Computed values

PBEsol ΔSCF on r²SCAN+rVV10 geometries predicts that a surface N atom (bonded to 2 H and Si, and to Si of the adsorbate; donating an H bond to N; level with the adsorbate-free surface's top heavy atom) beside intact adsorbed SiCl2 on (0001)-oriented β-Si3N4 with surface concentrations of 6.0 × 10¹⁴ NH2/cm² and 6.0 × 10¹⁴ NH/cm² (0.67 nm⁻² coverage) (remark: its lab check passed, but had no case like this; at best metastable, as a reacted form is lower) has a core-level N 1s binding energy (from the vacuum level of the adsorbate-free surface, calibrated to one measured line) of 402.94 eV and a core-level N 1s binding-energy shift (relative to the substrate's own line) of 2.39 eV.

PBEsol ΔSCF on r²SCAN+rVV10 geometries predicts that an N atom (in C3H9AlNO; bonded to 2 H and Al; accepting an H bond from O) of the adsorbed product of the step O-AlMe(OiPr)* + NH3 → O-Al(NH2)(OiPr)* + CH4 (earlier: AlMe2(OiPr) monomer binds at O-H and loses Me as CH4) on α-cristobalite SiO2(101) with 4.9 single silanols per nm² (coverage 0.61 per nm²) (remark: its lab check passed, but had no case like this; the product may have lower forms) has a core-level N 1s binding energy (from the vacuum level of the adsorbate-free surface, calibrated to one measured line) of 404.07 eV.